DFT results

Q: What does DFT-r2SCAN give for CuHf36Si17C18 in No. 187?
A: The net magnetic moment μ is 0.00 μ_B/atom.

Task: estimate the DFT-r2SCAN result for Ho3Ge4Si in No. 190 (remark: 4f levels left out).
Answer: calculated bandgap energy 0.00 eV

Task: estimate the RPBE result for the (0 0 1) surface plane of ZnNi3Ho4 in No. 25.
Answer: adsorption energy of atomic nitrogen at the GGA-RPBE level -1.20 eV

Task: estimate the r2SCAN+rVV10 result for SnGa2MgN4 in No. 7.
Answer: net magnetic moment μ 0.00 μ_B/atom

Q: What does DFT-r2SCAN give for the (10-1) surface of Fe3ZnSb8 in P2/m?
A: The surface formation energy is 0.71 J m⁻².

Q: What does DFT-r2SCAN give for the (1 1 1) surface plane of Fe2ScBC in No. 63?
A: The surface formation energy is 2.44 J m⁻².

Q: What does DFT-r2SCAN give for La4SiO2 in No. 139?
A: The mean atomic volume is 21.8 Å^3/atom.

Task: estimate the DFT-HSE06 result for AgCdBr3 in P21.
Answer: calculated smallest direct band-gap energy Eg,dir 3.10 eV